rhombohedral Zn<sub>5</sub>S<sub>2</sub>Se<sub>2</sub>Te in #160, +1.6% equibiaxial strain in (10-10); Stillinger-Weber (force field); V/N: 23.4 Å3/atom
monoclinic Ni<sub>4</sub>SiGe<sub>3</sub> in #6, +3% equibiaxial strain in (100); GGA-PBEsol; V/N: 13.2 Å3/atom